First-principles data

| formula | space group | case | method | remark | result |
|---|---|---|---|---|---|
| NaAlHf2O6 | P4/mmm | - | MACE-MPA-0 (machine-learned potential) | - | lowest optical phonon at the zone centre (negative if imaginary) -325.9 cm⁻¹ |
| NbSe2 | - | 2D form, +1.2% biaxial strain in its plane | PBE | - | lowest optical phonon at the zone centre (negative if imaginary) 122.0 cm⁻¹ |
| MgZnO2 | R3m | -1.2% biaxial strain in the (0001) plane | PBEsol | - | lowest optical phonon at the zone centre (negative if imaginary) 110.9 cm⁻¹; mean electronic relative permittivity 3.833 |
| baddeleyite-type HfO2 | - | - | r2SCAN | - | lowest optical phonon at the zone centre (negative if imaginary) 112.7 cm⁻¹ |
| BN | P-6m2 | - | GFN1-xTB (tight binding) | - | lowest optical phonon at the zone centre (negative if imaginary) 10.18 cm⁻¹ |
| S | P3121 | - | PBE+D3(BJ) | - | lowest optical phonon at the zone centre (negative if imaginary) 126.5 cm⁻¹ |
| Sn2TeS | P4/mmm | - | LDA | - | lowest optical phonon at the zone centre (negative if imaginary) -103.9 cm⁻¹ |
| Mg3ZnSe4 | P3m1 | - | MACE-MPA-0+D3(BJ) (machine-learned potential) | - | lowest optical phonon at the zone centre (negative if imaginary) 38.12 cm⁻¹ |
| Zr7P4O8 | P-1 | - | SevenNet-l3i5 (machine-learned potential) | - | lowest optical phonon at the zone centre (negative if imaginary) -93.74 cm⁻¹ |
| SrFeNO2 | P4/mmm | - | PET-OMat-S (machine-learned potential) | - | lowest optical phonon at the zone centre (negative if imaginary) 123.9 cm⁻¹ |
| ScZnAlO4 | R3m | - | rigid-ion Morse (force field) | - | lowest optical phonon at the zone centre (negative if imaginary) 129.8 cm⁻¹ |
| Zr3Ag3In2 | Pmm2 | - | PET-OMat-S (machine-learned potential) | doubtful: it relaxed to a cell whose proportions differ from the given one's by over 8% | lowest optical phonon at the zone centre (negative if imaginary) 43.63 cm⁻¹ |
| Mg2CdCo3O6 | P3m1 | - | PET-OMat-S (machine-learned potential) | - | lowest optical phonon at the zone centre (negative if imaginary) 68.12 cm⁻¹ |
| wurtzite InP | P63mc | at 1.5 GPa | PBE | - | lowest optical phonon at the zone centre (negative if imaginary) 52.41 cm⁻¹ |
| PdAg7 | Pmm2 | - | EAM (force field) | - | lowest optical phonon at the zone centre (negative if imaginary) 50.41 cm⁻¹ |
| IrCoNiAl | F-43m | - | PET-OMat-S (machine-learned potential) | - | lowest optical phonon at the zone centre (negative if imaginary) 159.6 cm⁻¹ |